formula	symmetry	case	theory	remark	result
12-cation-layer free-standing (100) slab of NaCl-type GaN (Fm-3m)	-	clean surface	r²SCAN+rVV10	not checked against measurements	mean cation q_Bader (cation layer 1 from the surface, two-face average) 1.67 e; mean cation q_Bader (cation layer 2 from the surface, two-face average) 1.71 e; mean cation q_Bader (cation layer 3 from the surface, two-face average) 1.74 e; mean cation q_Bader (cation layer 4 from the surface, two-face average) 1.73 e; mean cation q_Bader (cation layer 5 from the surface, two-face average) 1.74 e; mean cation q_Bader (cation layer 6 from the surface, two-face average) 1.74 e
Al2O3/Ge(001) interface with a nearby oxygen vacancy	-	1.4 Å into the amorphous Al2O3 film, measured from interface 1 (top (001) surface of Ge in contact with Al2O3), mixed-coordination site (1 Al, 1 Ge)	HSE06 hybrid DFT	one site in one model; the carrier is trapped on other atoms nearby; this method missed its lab check	one third of the trace of the 73Ge hyperfine tensor A, atom with the most spin, charge state +1 -267.6 MHz
gaseous CrF3	-	-	PBE0-D3(BJ)	-	quartet-to-broken-symmetry-doublet energy difference 76.3 kJ/mol
low-density non-crystalline InGaZnO4 (mass density 5.53 g/cm³)	-	O atom (bonded to 1 In, 1 Ga and 1 Zn; 2.77 Å from the defect) at interstitial H (charge -1; as H on metal; nearest metals In at 1.7 Å, Ga at 2.9 Å, In at 2.9 Å, Ga at 3.4 Å and Ga at 3.5 Å)	r2SCAN meta-GGA	such values missed their lab check; a learned potential made the glass; usually not the lowest form at this charge; includes a lasting rearrangement of the glass	¹⁷O C_Q 4.92 MHz; quadrupole asymmetry parameter η 0.85
α-cristobalite SiO2(101) with 4.9 OCH3 per nm²	-	recoil ejection of O(CH3) from the surface, O(CH3) launched as a whole with 7.224 eV along the outward normal, its O having 1 bond to surface Si and lying 1.83 Å below the outermost atom, 1.63 nm² surface cell, T = 0 K, single trajectory	r²SCAN molecular dynamics	-	restoring force on O(CH3) at 7.94 fs 4.87 eV/Å; restoring force on O(CH3) at 18.71 fs 4.10 eV/Å; restoring force on O(CH3) at 32.19 fs 3.19 eV/Å; restoring force on O(CH3) at 54.69 fs 0.84 eV/Å; restoring force on O(CH3) at 89.19 fs 0.29 eV/Å; restoring force on O(CH3) at 132.69 fs 0.03 eV/Å
4H-silicon carbide	-	V_Si-F_C pair, 4H polytype, charge 0, spin 1/2, on the hexagonal site of C and the quasi-cubic site of Si, about C1 symmetry, nucleus: C with 4 Si at 1.88 to 1.90 Å, 2.93 Å from the atom with the most spin	r²SCAN on HSE06 geometries	-	Voronoi atomic spin population ρ 0.050 electrons
Si(CH3)2(OH)(a) → Si(CH3)2(a) + OH(a) on the ruthenium (0001) surface	-	-	rev-vdW-DF2	-	silicon-oxygen distance in the activated complex (bond being broken) 2.35 Å; imaginary frequency of the transition state (magnitude, rigid slab) 106 1/cm; net Bader charge of the adsorbate at the transition state -0.02 e; change in forward activation energy on including zero-point energy -0.05 eV
OH-for-N substitution in a suspended h-BN monolayer	-	-	rev-vdW-DF2	one charge is never the lowest in HSE06 (negative U); such values missed their lab check	(+2/+1) thermodynamic transition level above the valence band edge -1.17 eV; charge-state transition energy E(+2/+1) on the absolute vacuum scale -7.15 eV; (+1/0) thermodynamic transition level above the valence band edge -0.54 eV; charge-state transition energy E(+1/0) on the absolute vacuum scale -6.51 eV
the reaction CHNH* → CNH* + H* on Mo/N-terminated β-Mo2N(001)	-	-	harmonic transition-state theory on rev-vdW-DF2	this method missed its lab check on barriers; the program warned about an electronic state	log10 of the site-normalized backward rate constant in s⁻¹ at unit coverages, 300 °C 7.9
clean (111) surface of copper	-	reaction AlMe2(OiPr) → AlMe2* + OiPr* (AlMe2(OiPr) = isopropoxodimethylaluminium), lateral cell area 0.88 nm², under 10 Pa of gas	transition-state theory on r²SCAN+rVV10	this method missed its lab check on sticking probabilities; with estimated vibrations	base-10 logarithm of the Arrhenius A factor for reaction from the adsorbed precursor state in s⁻¹ at 250 °C 12.6; log10 of the forward rate constant from the adsorbed state (s⁻¹) at 250 °C 5.2
bixbyite indium oxide	Ia-3	Ge_In defect, In position of site symmetry S6, defect charge +1, defect density 1E20/cm³, electron-phonon scattering not included	r²SCAN + T-matrix and Boltzmann transport	this method missed its lab check on dopants that give free carriers; the defect's scattering is probably a little low	mean phonon relaxation rate due to defect scattering at 0.5 THz 0.0079 ns⁻¹; mean phonon relaxation rate due to defect scattering at 1 THz 0.12 ns⁻¹; mean phonon relaxation rate due to defect scattering at 1.5 THz 0.63 ns⁻¹; mean phonon relaxation rate due to defect scattering at 2 THz 2.2 ns⁻¹; mean phonon relaxation rate due to defect scattering at 3 THz 19 ns⁻¹; mean phonon relaxation rate due to defect scattering at 4 THz 38 ns⁻¹
interstitial O in amorphous In-Ga-Zn oxide (In:Ga:Zn = 3:2:1)	-	charge -1, with O bonded to Zn at 2.07 Å, In at 2.08 Å, In at 2.10 Å, Ga at 2.17 Å	r2SCAN meta-GGA	a learned potential made the glass	Bader charge q_Bader of that O -1.28 e
β-gallium oxide	C2/m	C_O defect, on O bonded to 3 Ga at 1.91 Å on average, magnetization 0 μB per cell at charge +4 and 1 μB per cell at charge +3, not the lowest-energy form at charge +4	r2SCAN meta-GGA	it has rearranged away from the named sites; one charge is never the lowest (negative U); an unsure charge correction; the host also self-traps holes; from an extrapolated curve; such barriers missed their lab check, and real ones can be far lower	activation barrier for capture of a hole at charge +3, Marcus model 0.00 eV
elementary step SiCl* → Cl* + Si* on the Si-terminated NbSi2(10-12) slab	-	-	harmonic transition-state theory on RPBE//rev-vdW-DF2	-	log10 of the rate constant of the forward reaction in s⁻¹ at 200 °C 3.8; log10 of the rate constant of the forward reaction in s⁻¹ at 300 °C 5.3; log10 of the rate constant of the forward reaction in s⁻¹ at 400 °C 6.4; log10 of the site-normalized backward rate constant in s⁻¹ at unit coverages, 300 °C 5.8
molecular O2 trapped interstitially in an amorphous In/Ga/Zn oxide, In:Ga:Zn = 2:1:3	-	at a site beside a void where it rests at charge 0 as a triplet O2 molecule, with O bonded to Zn at 2.32 Å, and O bonded to Zn at 2.35 Å, Fermi level at the conduction band minimum, against O2 gas	r2SCAN meta-GGA	a learned potential made the glass; not checked against measurements, and a related check on crystals missed; without dispersion; one site in one model; includes a lasting rearrangement of the glass	energy required to form the defect in charge state 0 1.40 eV
otherwise H-covered Si(001)-2×1 with rebonded SB steps	-	reaction SiH3CH3(g) → SiH2CH3* + H* (dissociative adsorption) at two neighbouring rebonded atoms at a step's foot (bare Ge and bare Ge), 4.73 nm² cell	RPBE//r²SCAN+rVV10	not checked against measurements	pre-reaction adsorption energy, negative when bound 0.02 eV; energy of reaction, from isolated reactants to product -1.39 eV
cyclo[CCHCHCHCH] adsorbed on Ni/Si-terminated NiSi(111) precovered with 13.0 Si per nm²	-	slab cell with a surface area of 1.16 nm²	rev-vdW-DF2	this method missed its lab check on clean surfaces	energy of formation from CH4(g) and H2(g) 5.52 eV; E_ads − E_ads(clean surface), positive if weaker 0.28 eV
Al in place of Zr paired with a vacancy of O at the 180° domain wall on (100) in polar orthorhombic (Pca21) ZrO2	-	with the tetragonal pattern reversed and the polar layers in register, charge +1, defect at (0, 0, 0) and (-0.25, -0.25, 0.25) of the non-polar parent's cell, 3-fold O site, one defect per 51 Å² of wall, wall moving with oxygen crossing the cation plane	r²SCAN on r²SCAN+rVV10 geometries	not checked against measurements	ΔE‡ for motion of the undefected domain wall, same area of wall 0.071 eV
freestanding (-111)-oriented monoclinic HfO2 (P21/c) thin film with a thickness of 5 cation layers	-	NH groups replacing surface oxygen one for one, 4 per 44 Å² on each face	r²SCAN+rVV10	not checked against measurements	layer-resolved ECoN averaged over both slab faces, cation layer 1 from the surface 6.0; layer-resolved ECoN averaged over both slab faces, cation layer 2 from the surface 6.8; layer-resolved ECoN averaged over both slab faces, cation layer 3 from the surface 6.7
amorphous oxide with a metal composition of In:Ga:Zn = 4:2:3	-	In atom (bonded to 5 O at 2.04 to 2.23 Å), quenched sample no. 2, free of defects	LAK on r²SCAN geometries	such values missed their lab check, which had only other elements; a learned potential made the glass	¹¹⁵In quadrupolar coupling constant C_Q -156 MHz
romarchite (tin monoxide)	-	F_O defect	r²SCAN+rVV10 with HSE06 band edges + a hydrogenic model with r²SCAN's band mass	an unsure finite-size correction; this method missed its lab check	(+1/0) thermodynamic transition level above the valence band edge 0.26 eV; (+1/0) thermodynamic transition level below the conduction band edge 0.01 eV
a-Al2O3 (7.2 OH/nm²)	-	Si atom (bonded to C and 3 Cl, and to O of the surface) of intact adsorbed SiMeCl3, surface coverage 0.90 nm⁻²	r²SCAN ΔSCF on r²SCAN+rVV10 geometries	not checked against measurements; one small patch, and a learned potential made the glass; the surface is metastable, as it has a lower form; at best metastable, as a reacted form is lower; a bond of the surface opens	core-level Si 2p3/2 binding-energy shift (relative to Si bonded to C and 3 Cl in gaseous SiMeCl3) -1.34 eV; initial-state part of the Si 2p3/2 shift (relative to Si bonded to C and 3 Cl in gaseous SiMeCl3) -0.42 eV; final-state (screening) part of the Si 2p3/2 shift (relative to Si bonded to C and 3 Cl in gaseous SiMeCl3) -0.92 eV
Al(CH3)/Rh(211)	-	-	rev-vdW-DF2	-	shortest Al-Rh distance (adsorbate Al, surface Rh) 2.55 Å; intra-adsorbate Al–C bond length 1.97 Å; intra-adsorbate C–H bond length 1.10 Å
pre-reactive complex of the abstraction MoF6 + SiCl3 → MoF5 + SiCl3F in the gas phase	-	spin-1/2 state	PBE0-D3(BJ)//ωB97X-D3(BJ)	not checked against measurements	298 K enthalpy referenced to the isolated reactants -6.5 kJ/mol